Calculated properties

- tetragonal BaO2 (space group I4/mmm): TASK calculated direct gap E$_{g}$,dir 3.817 eV